1. clean (0001) surface of ruthenium, reaction [C2H3O2]* + Ru(dmbd)(CO)3 → [C2H3O2]Ru(dmbd)(CO)2* + CO (Ru(dmbd)(CO)3 = tricarbonyl(2,3-dimethylbutadiene)ruthenium) at a full inhibitor layer of acetic acid (bound by AcOH → C2H3O2* + ½ H2; 7.6 per nm²), simulation cell cross-section 1.57 nm²: r²SCAN+rVV10 (remark: not checked against measurements) reaction energy from the separated reactants to the adsorbed products 1.77 eV, energy of the separated products relative to the separated reactants 1.80 eV